{"formula": "Mo(C6H6)2 adsorbed on Mo(321) with an O precoverage of 10.8 nm⁻²", "case": "supercell area of 1.67 nm²", "xc": "rev-vdW-DF2", "remark": "this method missed its lab check on clean surfaces; includes a transfer of charge that depends on the cell, and is probably overstated; an adsorbed state may be short-lived; it may split as it lands; an adsorbate's ring lies on the surface, and has nearly left its metal; it binds differently on the clean surface", "change in E_ads with respect to the pristine surface (positive = less strongly bound) [eV]": 3.82}